First-principles data

With G0W0@ωB97X-D3(BJ)//ωB97X-D3(BJ), we obtain for gaseous InCl2(StBu) (name: (tert-butanethiolato)dichloroindium) (remark: not checked against measurements) a BE of occupied level 20 (levels counted from the highest, degeneracies grouped) of 26.0 eV and a BE of occupied level 21 (levels counted from the highest, degeneracies grouped) of 26.4 eV.